Computed values

crystal & case & functional & remark & result \\
\hline
2H-Se₂W & vacancy–N defect pair (V_Se–N_Se), 2H polytype, at the measured lattice, charge -1, C1 symmetry, local vibrational mode: the 3rd highest of 4 & r2SCAN meta-GGA & the ground state's spin is unsure & fraction of the mode's kinetic energy localized on the defect's N atom 0.96; angle of the mode eigenvector to the crystallographic c axis at the defect's nitrogen atom 71 degrees \\
HfO₂ (polar orthorhombic, No. 29) doped with Ba and Nb on 6.25% and 12.5% of the cation sites respectively & σ = 0, single SQS configuration, Hf₂₆Nb₄Ba₂O₆₄ & DFT-LDA & not checked against measurements & K_VRH 208 GPa; modulus of rigidity (Hill average) 102 GPa \\